Simulation summary

At the SOGGA level, Ca<sub>4</sub>Ag<sub>2</sub>AuBi intermetallic (space group R-3m) (remark: doubtful: the cell and its end members may not have kept one structure) shows a mixing energy relative to Ca<sub>4</sub>Ag<sub>3</sub>Bi and Ca<sub>4</sub>Au<sub>3</sub>Bi in the R-3m structure of -6.327 meV per atom.